{"formula": "CsK3P2O6F2", "sg": "Pmn21", "xc": "DFT-PBEsol", "remark": "doubtful: the cell and its end members may not have kept one structure", "ΔE_mix vs. Pnma K2PO3F and Pnma Cs2PO3F [meV per atom]": 21.20}